{"formula": "tetragonal LaAuSi", "sg": "#119", "xc": "DFT-HSE06", "theoretical VBM–CBM gap [eV]": 0.0}